Calculated properties

HSE06+D3(BJ) gives VSeS (P3m1) (3 + 3 superlattice) a computed band gap of 0.00 eV.
MACE-MPA-0 (machine-learned potential) predicts that Co1 Os3 Sc2 (R-3m, No. 166) has a c44 of 74.76 GPa, a Γ-point frequency of the computational cell's topmost phonon branch of 264.9 1/cm, a VRH Poisson's ratio of 0.327, an isotropic aggregate VP of 5.191 km s⁻¹, a shear sound speed (polycrystalline) of 2.631 km s⁻¹ and an elastic-constant Debye temperature TD of 348.1 K.
LDA gives an isolated sheet of H1 I1 Se1 Zr1 (180°-twisted bilayer, Se-on-I stacking) a computed min. direct gap of 0.282 eV.
PET-OMat-S (machine-learned potential) predicts that Ca2PtRhSi2 (P-4m2) (1 + 1 superlattice) has a formation enthalpy of -0.82 eV atom⁻¹.
vdW-DF2 gives cubic LaAlO3 (Pm-3m, No. 221) (remark: doubtful: it includes the strain energy of another functional's geometry) a formation enthalpy of -3.64 eV atom⁻¹. Experiment gives LaAlO3 (perovskite, R-3c) a formation enthalpy of -1801.6 kJ/mol, or -3.7345 eV/atom (298 K).
PBEsol gives Fe3 Hf2 Mn1 Zr2 (P4/mmm, No. 123) (periodic 4/4 multilayer) a formation enthalpy of -0.25 eV atom⁻¹.
r²SCAN gives TiSnS4 (I-4) (1 + 1 superlattice) a ρ of 3.038 g/cm3, an average nearest-neighbor distance of 2.297 angstrom, a cell length a of 5.631 angstrom, a cell length c of 10.16 angstrom, an average distance d_avg from Sn to the 4 nearest atoms of 2.410 angstrom and an average distance d_avg from Ti to the 4 nearest atoms of 2.274 angstrom.
MACE-MPA-0 (machine-learned potential) gives Hf1 Ru1 Si1 (P-6m2, No. 187) a c44 of 59.50 GPa, a Γ-point frequency of the computational cell's topmost phonon branch of 284.7 1/cm, a VRH Poisson's ratio of 0.384, an isotropic aggregate VP of 4.517 km s⁻¹, a shear sound speed (polycrystalline) of 1.958 km s⁻¹ and an elastic-constant Debye temperature TD of 261.1 K.
PBEsol+DMFT predicts that Cr4 Nb1 Ta1 (F-43m, No. 216) has a maximum PM-phase persistent d-shell moment of 0.217 μB, a max. d-shell μ_inst of 1.985 μB and a QP mass enhancement of 1.238.
PBEsol gives Ti2Cu5Ni5 (Pmma) (2 + 2 superlattice) a bulk elastic modulus of 186 GPa.
HSE06 gives B1 Pt2 (Pnnm, No. 58) an average volume per atom of 12.9 Å3/atom.
AM05 predicts that Ag1 Cd1 Na1 S2 (P3m1, No. 156) (remark: doubtful: the gap is so narrow that the bands may be crossed or inverted) has a computed band gap of 0.14 eV.
LDA gives Ba1 Ir2 Sr1 (Pmc21, No. 26) (remark: doubtful: it includes the strain energy of another functional's geometry) a formation enthalpy of -0.09 eV atom⁻¹.
PBEsol predicts that K1 Se2 Yb1 (P63/mmc, No. 194) has a reciprocal of the direction-averaged inverse hole effective mass of 0.456 m₀.
PBEsol predicts that Mg1 O3 Ti1 (Cmcm, No. 63) has a reciprocal of the direction-averaged inverse hole effective mass of 0.758 m₀.
PBEsol gives Al1 Co1 Ni1 Y1 Zr1 (Pmm2, No. 25) (periodic 2/2 multilayer) an average volume per atom of 16.7 Å3/atom.
PBEsol predicts that Ni1 Rh1 Y2 (Pmmn, No. 59) (periodic 2/2 multilayer) has an average volume per atom of 21.0 Å3/atom.
TM gives an isolated sheet of Ni2 Sn1 Te2 a work function Φ of 4.95 eV.
r²SCAN-L predicts that Te4 Ti1 Zr1 (P2/m, No. 10) has a computed band gap of 0.00 eV.
TM gives Rb2Pb2AsBi (P3m1) a formation enthalpy of -0.25 eV atom⁻¹.
optB86b-vdW gives Ga1 Ir1 Ru1 Ti1 (F-43m, No. 216) (periodic 1/1 multilayer) a D(E) averaged from about 0.4 eV below to about 0.4 eV above EF of 0.282 states/eV per atom.
PBEsol gives Ge1 Si2 Sn1 (P-4m2, No. 115) (periodic 1/1 multilayer) an elastic-constant Debye temperature TD of 372.7 K.
r²SCAN predicts that Ti4GeBCP (P3m1) (1 + 1 superlattice) has a formation enthalpy of -0.89 eV atom⁻¹.
HLE16 gives Mg2ZnCdSSe3 (Cm) (1 + 1 superlattice) a reciprocal of the direction-averaged inverse hole effective mass of 0.769 m₀.